First-principles data

Calculations on an O atom (neighbours Zn at 1.95 Å (which has 4 O), Zn at 2.01 Å (4 O), In at 2.23 Å (4 O), In at 2.30 Å (7 O); 2.72 Å from the defect) at an O vacancy (charge +1; the missing O was bonded to 1 In and 3 Zn; nearest metals In at 1.7 Å, Zn at 2.2 Å, Zn at 2.4 Å, Zn at 2.9 Å and Zn at 3.3 Å) in amorphous In-Zn oxide (In:Zn = 1:1) with HSE06 on r2SCAN geometries (remark: a learned potential made the glass; it may ionize in a larger cell; this form is never the stable one in HSE06) yield a s-projected atomic spin population (PAW sphere) of 0.006 electrons and a p-projected spin density integrated over the atomic PAW sphere of 0.057 electrons.
Calculations on the loss of one Cl atom from adsorbed AlH₂Cl to the Ir(111) surface, leaving AlH₂* and Cl* with optB88-vdW//rev-vdW-DF2 (remark: the same calculation in rev-vdW-DF2 missed its lab check; a bond is so stretched that an adsorbate may be little more than its pieces; the barrier may be far too high, as the path may not begin at the reactant's lowest pose) yield an Ea from the adsorbed reactant of 1.29 eV.
With r2SCAN+rVV10//rev-vdW-DF2, we obtain for the loss of one H atom from adsorbed CH₂CH₂OH to the Co(0001) surface, leaving CHCH₂OH* and H* (remark: the same calculation in rev-vdW-DF2 missed its lab check) an Ea from the adsorbed reactant of 0.59 eV.
With r²SCAN, we obtain for an In atom (bonded to 5 O; to 6 O without the defect; 2.50 Å from the defect) at an O vacancy (charge +2; the missing O was bonded to 2 In and 1 Zn; nearest metals In at 2.2 Å, In at 2.5 Å, Zn at 2.7 Å, Ga at 3.4 Å and Ga at 3.5 Å) in amorphous In-Ga-Zn oxide (In:Ga:Zn = 1:3:2) (remark: not checked against measurements; a learned potential made the glass; includes a lasting rearrangement of the glass; without the cell's charged background, about 0.2 eV higher per unit of positive charge; with the core hole its sign may differ) an initial-state In 1s core-level shift (CLS) from the mean In binding energy in the defect-free film of 0.43 eV and an initial-state chemical shift of the In 1s XPS binding energy from the same atom's defect-free value of 0.58 eV.
Calculations on wurtzite GaN ((0001) film at -1% biaxial strain) with LDA (remark: not checked against measurements) yield a low-frequency dielectric constant for E ⊥ c, clamped cell of 9.45 and a static dielectric tensor component ε33 at fixed strain of 10.57.
Calculations on a pair of neutral Cl and Te atoms in vacuum (state: lowest found, ratio: interaction energy / unscreened nuclear repulsion energy) with scalar-relativistic r2SCAN (remark: not checked against measurements) yield a screening function φ(1.2 Å) of 0.00670, a screening function φ(1.3 Å) of 0.00480, a screening function φ(1.4 Å) of 0.00331, a screening function φ(1.5 Å) of 0.00218, a screening function φ(1.6 Å) of 0.00133 and a screening function φ(1.8 Å) of 0.000279.
Calculations on palladosilicide (palladium silicide) (structure optimized with r2SCAN) with r2SCAN + Boltzmann transport with a constant relaxation time (remark: this method missed its lab check on Hall coefficients for a constant mean free path; the mean Hall coefficient's sign depends on the scattering that is assumed) yield an ordinary RH at 295 K (H ∥ a, low-field limit, negative if electron-like) of 2.38 ×10⁻¹⁰ m³/C, an ordinary Hall resistivity per unit field ρH/B at 295 K for weak B along c (negative for electron-like conduction) of -6.81 ×10⁻¹⁰ m³/C and a direction-averaged ordinary low-field Hall coefficient RH at 295 K (negative for electrons) of -0.683 ×10⁻¹⁰ m³/C.
Calculations on the post-reaction complex for the gas-phase ligand metathesis Ga(C₂H₅)₃ + Al(CH₃)₃ → Ga(C₂H₅)₂(CH₃) + Al(C₂H₅)(CH₃)₂ (in the singlet electronic state) with ωB97M-V//ωB97X-D3(BJ) (remark: not checked against measurements) yield a ΔH_298 with respect to the isolated reactants of -60.6 kJ/mol.
With transition-state theory on optB88-vdW//r2SCAN+rVV10, we obtain for dimethylbis(methylcyclopentadienyl)hafnium adsorbed on a full inhibitor layer of acetylacetone (enol) (bound by Hacac + NH2* → C5H7O2* + NH3; 3.4 per nm²), less one molecule per cell, on amorphous Si3N4 with 4.3 NH2 and 4.3 NH per nm² (1.16 nm² cell) (remark: not checked against measurements; one patch of a glass that a learned potential made; the slab has a lower form; with estimated vibrations) an Arrhenius desorption activation energy of the intact molecule at 250 °C of 1.05 eV, a common logarithm of k_des in s⁻¹ for the molecularly adsorbed species leaving intact at 150 °C of 5.8, a common logarithm of k_des in s⁻¹ for the molecularly adsorbed species leaving intact at 250 °C of 8.2 and a common logarithm of k_des in s⁻¹ for the molecularly adsorbed species leaving intact at 350 °C of 9.8.
With HSE, we obtain for C incorporated on the Y sublattice (C_{Y}) in YAG (YAG) (Ia3̄d, cubic) (remark: the carriers may be the host's own; a charge may not be stable; the host's gap may be too narrow; this method missed its lab check) a (3−/2−) charge transition level above the VBM of 5.95 eV and a (3−/2−) charge transition level below the CBM of 0.34 eV.
With HSE, we obtain for interstitial C in wurtzite AlN (P63mc) (charge +3, spin 1/2, about C3v symmetry, nucleus: Al with 3 N at 1.83 to 1.85 Å, 3.86 Å from the atom with the most spin, mean of 3 alike) (remark: this charge is never the stable one; a lower, rearranged state exists; the isotropic part lacks core polarization) an aluminum-27 A-tensor principal value closest to zero of 2.86 MHz, a ²⁷Al principal hyperfine constant Aii (middle in magnitude) of 2.97 MHz and a ²⁷Al principal hyperfine constant Aii (largest in magnitude) of 5.87 MHz.
With GGA-PBEsol, we obtain for monoclinic (P21/c) ZrO2 with Y on 6.25% of the cation sites, Sc on 6.25% of the cation sites and compensating vacancies on 3.12% of the O sites (stress-free, one quasi-random Zr28Y2Sc2O62 cell) (remark: not checked against measurements) an average high-frequency dielectric constant ε∞ of 5.12.
With HSE06 on r2SCAN geometries, we obtain for an O atom (neighbours Zn at 1.88 Å (which has 4 O), Zn at 1.98 Å (4 O), Ga at 2.09 Å (4 O), Zn at 2.10 Å (4 O); 3.03 Å from the defect) at an O vacancy (charge +1; the missing O was bonded to 1 Ga and 3 Zn; nearest metals Ga at 1.9 Å, Zn at 2.2 Å, Zn at 2.3 Å, Zn at 2.5 Å and Zn at 3.5 Å) in amorphous Ga-Zn oxide (Ga:Zn = 1:2) (remark: not checked against measurements; a learned potential made the glass; it may ionize in a larger cell; this form is never the stable one in HSE06) an A_iso(¹⁷O) of -93.0 MHz, a smallest-magnitude principal component of the oxygen-17 hyperfine interaction of -84.0 MHz, an intermediate-magnitude ¹⁷O A-tensor principal component of -85.0 MHz and an oxygen-17 principal hyperfine parameter A of largest magnitude of -109 MHz.
Calculations on CH₃N₅ in an aqueous medium (singlet, protonated at ring N; ligand, in any protonation state: 5-aminotetrazolate) with ωB97M-V/SMD//B3LYP-D4 with 12 explicit outer waters yield a mean sum of IAO partial charges on the outer water molecules of -0.09 e.
Calculations on bcc W(110) under a thin melt-quenched SiC layer (layer of 44 atoms per nm², mean of 2 samples, 114 Å² surface cell) with r2SCAN + Boltzmann transport (remark: this method missed its lab check; a learned potential made the layer) yield a fraction of drift momentum lost in surface scattering, 1 - p (0 if specular) of 0.657, a dρ/d(1/t) per surface in the thick-film limit, averaged over transport directions of 9.55 μΩ cm nm, a Δρ·d per surface, thick-film limit, I ∥ [001] of 12.49 μΩ cm nm and a Δρ·d per surface, thick-film limit, I ∥ [11̄0] of 6.62 μΩ cm nm.
With HSE, we obtain for V_O in a-In-Ga-Zn-O (In:Ga:Zn = 1:1:2) (realization no. 8 of the 162-atom cell, electron chemical potential at the CBM, atomic reference ½O₂) (remark: a learned potential made the glass; not checked against measurements) an E_f at the most stable site (q = +2) of 2.46 eV and an E_f at the most stable site (q = 0) of 2.47 eV.
With RPBE//rev-vdW-DF2, we obtain for HCHO adsorbed on Si-terminated C49-TiSi2(021) (axes a < c < b) (remark: the same calculation in rev-vdW-DF2 missed its lab check on binding energies; the surface itself rearranges) an adsorption free energy in the harmonic approximation at 200 °C and 10 Pa of 0.22 eV, an adsorption free energy in the harmonic approximation at 300 °C and 10 Pa of 0.49 eV and an adsorption free energy in the harmonic approximation at 400 °C and 10 Pa of 0.75 eV.
Calculations on an O atom (bonded to 1 Si at 1.67 Å and 2 Al at 1.80 to 2.25 Å; 0.4 Å into the amorphous Al2O3 from the interface) in a stack of amorphous Al2O3 on amorphous Si3N4 with HSE06 ΔSCF (remark: atoms' shifts narrowly missed their lab check; one small model of the interface) yield a core-level shift (CLS) of O 1s from its mean binding energy at interior sites of the amorphous Al₂O₃ of -0.54 eV.
Calculations on Ir_3 cluster on the clean α-Al₂O₃(0001) surface (most stable cluster geometry obtained, surface reaction not included) with rev-vdW-DF2 (remark: the same calculation in r2SCAN+rVV10 missed its lab check; the flat form isn't level) yield an average adatom–adatom binding energy per atom of the cluster, isolated-adatom reference (positive = attractive) of 2.12 eV, a detachment energy of one atom to an isolated adatom of 3.11 eV, an excess energy per atom relative to the bulk metal of 3.24 eV and a binding energy per atom relative to free atoms (positive = bound) of 4.47 eV.
Calculations on one impact of a neutral 50 eV Ne atom on bare monoclinic HfO2(-111) (incident along the normal, aimed at a point 0.1 Å from the highest Hf atom, on a line that passes 1.69 Å from O at the top and 0.10 Å from Hf 0.9 Å below the top, slab at 0 K, depths below the host's highest atom, negative above it) with r2SCAN molecular dynamics (remark: the pseudopotentials make the closest collision's repulsion too high; one trajectory, not a mean) yield a projectile depth position (t = 0.6 fs) of -3.02 angstrom, a projectile depth position (t = 3.6 fs) of -2.37 angstrom, a projectile depth position (t = 6.5 fs) of -1.72 angstrom, a projectile depth position (t = 9.5 fs) of -1.07 angstrom, a projectile depth position (t = 12.7 fs) of -0.43 angstrom and a projectile depth position (t = 14.7 fs) of -0.22 angstrom.
Calculations on an F atom (bonded to 2 Mo of the surface; F-surface Mo 2.09 to 2.12 Å; one of 2 alike) of reacted NF3 (split into N (on Mo) and 3 × F (on Mo)) on (110) surface of molybdenum with a 2×1 superstructure of oxygen in threefold hollows at half-monolayer coverage (surface concentration Γ = 0.89 nm⁻²) with PBEsol ΔSCF on r2SCAN+rVV10 geometries (remark: its lab check passed, but had no case like this; other products may be lower) yield a F 1s BE (vs. EF, one-point calibration to experiment) of 683.93 eV.
With RPBE on r2SCAN+rVV10 geometries, we obtain for a wurtzite-phase Al₀.₆₇Sc₀.₃₃N (0001) layer between two grounded Rh-terminated RhAl (001) contacts (film thickness: 8 cation planes, alloy order: zigzag minority-cation chains, electrodes: CsCl-type RhAl strained to the film, interfaces: abrupt, single domain) (remark: the same calculation in HSE06 missed its lab check; the electrode is strained by up to 5.3%) a conduction-band offset from the electrode Fermi level (P away from the interface) of 1.65 eV, an electron barrier Φe at the interface with positive bound polarization charge of 0.79 eV, a φBp at the interface where P points from the electrode into the film of 1.06 eV and a hole Schottky barrier height with polarization pointing toward the interface of 1.92 eV.
With ωB97M-V/SMD//B3LYP-D4 with no outer waters, we obtain for the aqueous complexation reaction [Fe(C₂H₇NO)(H₂O)₅]3+ + C₂H₇NO = [Fe(C₂H₈NO)₂(OH)₂(H₂O)₂]3+ + H₂O (ligand, in any protonation state: ethanolamine) (remark: this method missed its lab check; the method's mean absolute error on like measurements is 8.1 log units) a log10 of the complex formation constant at 25 °C of 8.6 and a ΔrG° at 25 °C of -49.1 kJ/mol.
Calculations on an In atom (bonded to 6 O; 3.90 Å from the defect) at an O vacancy holding one H (charge +1; as H on metal; the missing O was bonded to 1 In, 1 Ga and 1 Zn; nearest metals Ga at 1.8 Å, In at 2.3 Å, Zn at 2.6 Å, Ga at 3.3 Å and Zn at 3.5 Å) in amorphous In-Ga-Zn-O (In:Ga:Zn = 2:1:1) with HSE06 on r2SCAN geometries (remark: such values missed their lab check, which had only other elements; a learned potential made the glass) yield a ¹¹⁵In quadrupolar coupling constant C_Q of 252 MHz.